| crystal | space group | functional | result |
|---|---|---|---|
| YCu2InO4 | P-3m1 | the study of doping limits (r2SCAN, against HSE06's band edges) | p-type pinning level E_pin − E_VBM -0.22 eV; n-type doping limit below the conduction band minimum -0.30 eV |
| CaCdP2S6 | C2 | r2SCAN+rVV10 | computed smallest direct gap 3.08 eV |
| Ba2Bi2O5 | P21/c | hybrid DFT (HSE06) | computed band gap Eg 3.10 eV |
| CsHgCl3 | P32 | r2SCAN+rVV10 | shear modulus G 8 GPa; Young's modulus E 21 GPa |
| MgGa2SiN4 | I-42m | DFT (r2SCAN) | volume per atom 11.0 Å³ per atom |
| Bi2O4Pb | Pcc2 | optB86b-vdW | volume per atom 18.2 Å³ per atom |
| monoclinic Ca3O5Si | Cm | DFT (r2SCAN) | total magnetic moment per atom 0.00 μ_B/atom |
| BaCu9Al4 | R-3m | DFT (r2SCAN) | surface energy for the energetically favored orientation and termination 0.35 J/m^2; work function of the most stable termination of the lowest-energy surface 2.80 eV |